Simulation summary

Calculations on Ni3Co3Ga2 (Pmmm) with DFT (PBEsol) yield a lowest optical phonon at the zone centre (negative if imaginary) of 120.1 cm⁻¹.
With DFT (PBEsol), we obtain for CoCuO4 (Cmmm) (remark: doubtful) a lowest optical phonon at the zone centre (negative if imaginary) of -65.95 cm⁻¹.
With MACE-MPA-0+D3(BJ) (machine-learned potential), we obtain for Ge6H22N2O6P2 (P21/c) a lowest optical phonon at the zone centre (negative if imaginary) of 27.82 cm⁻¹.
Calculations on C10H4Br2N4S4 (P21/c) with rVV10 yield a lowest optical phonon at the zone centre (negative if imaginary) of 29.65 cm⁻¹.
Calculations on potarite (PdHg) with MACE-MPA-0 (machine-learned potential) yield a lowest optical phonon at the zone centre (negative if imaginary) of 110.6 cm⁻¹.
Calculations on Sc2Hf2Pd9Pt3 (Cm) with PET-OMat-S (machine-learned potential) yield a lowest optical phonon at the zone centre (negative if imaginary) of 82.05 cm⁻¹.
Calculations on Nb2Fe3Ni4 (C2/m) with SevenNet-l3i5 (machine-learned potential) yield a lowest optical phonon at the zone centre (negative if imaginary) of 75.35 cm⁻¹.
With DFT (PBEsol), we obtain for La2Ru3CoPb4 (P-4m2) a lowest optical phonon at the zone centre (negative if imaginary) of 29.87 cm⁻¹.